In1 Nb1 Pd4 in #12 was studied in DFT-r2SCAN, where its dNN(Pd–Pd) equals 2.75 Å, its distance between the nearest niobium and palladium atoms equals 2.76 Å and its distance between the nearest palladium and indium atoms equals 2.79 Å.
Within r2SCAN+U, K1 Mn1 O5 Pa1 in #15 is found to have a K 3p PDOS per atom integrated over occupied states of 6.0, a centre of gravity of the occupied K 3p states with respect to the top of the valence band of -12.33 eV, a Mn 3d PDOS per atom integrated over occupied states of 4.8, a centre of gravity of the occupied Mn 3d states with respect to the top of the valence band of -4.29 eV, a Pa 6d PDOS per atom integrated over occupied states of 1.6 and a centre of gravity of the occupied Pa 6d states with respect to the top of the valence band of -4.15 eV.
Within DFT-r2SCAN, N2 O3 Zr8 in #12 is found to have a bare conduction-electron plasma energy Ep of 1.75 eV, a lowest bare plasma energy over all polarisations of 1.50 eV, a lowest plasmon energy ħω_pl of 14.58 eV, a solar absorptance αs (opaque) of 50 %, a light transmittance τv of a 10 nm layer of 28 % and a width of the energy range where the principal components of Re ε differ in sign of 0.00 eV.
Within DFT-r2SCAN, LaAu2GaAl4 in P4/nmm is found to have a La 5d PDOS per atom integrated over occupied states of 2.2, a La 5d-band center vs. EF (occupied states) of -2.46 eV, a La 4f PDOS per atom integrated over occupied states of 0.2, a La 4f-band center vs. EF (occupied states) of -1.67 eV, an Au 5d PDOS per atom integrated over occupied states of 9.5 and an Au 5d-band center vs. EF (occupied states) of -6.01 eV.